PBEsol predicts that Cl4CsKPd (#47) (-3% biaxial strain in the (001) plane) (remark: without LO-TO splitting) has a highest phonon wavenumber at q = 0 (without LO–TO splitting) of 337 cm^-1.

EAM (force field) gives AlPt4Ti (#65) (on the lattice of TiCu4Al) (remark: without LO-TO splitting) a highest phonon wavenumber at q = 0 (without LO–TO splitting) of 307 cm^-1.

SevenNet-l3i5 (machine-learned potential) gives Mo4NbRu (#65) (remark: without LO-TO splitting) a highest phonon wavenumber at q = 0 (without LO–TO splitting) of 209 cm^-1.

r²SCAN gives ordered GaAs0.8Sb0.2 (#160) (at 6 GPa) (remark: without LO-TO splitting) a highest phonon wavenumber at q = 0 (without LO–TO splitting) of 297 cm^-1.